C vacancy near the interface of SiO2 on 4H-SiC(11-20), in 4H-SiC, 3.8 Å from interface 2, site coordinated by 4 Si
functional: HISS
remark: one site in one model; a metastable level in HSE06; a nearby site is lower; a lower state of another sort isn't counted; includes a wider rearrangement of the stack; the same calculation in HSE06 missed its lab check
(+1/0) charge transition level above the VBM of 4H-SiC: 1.10 eV